Calculated properties

Task: estimate the LAK on r2SCAN geometries result for an O atom (bonded to 1 In and 2 Ga at 1.86 to 2.17 Å) in amorphous InGaZnO4 of low density (5.24 g/cm³) (defect-free, quenched sample 3) (remark: such values missed their lab check; a learned potential made the glass).
Answer: NQCC C_Q for ¹⁷O 2.68 MHz